With r²SCAN, we obtain for As substituting for Si at the Σ19 (331)[1-10] symmetric tilt grain boundary in diamond-cubic Si (substituting for Si 1.2 Å from the boundary plane, charge +1, one solute atom per 0.97 nm²) (remark: not checked against measurements; no finite-size charge correction) a segregation energy from a substitutional site in bulk Si (negative if bound) of -0.10 eV.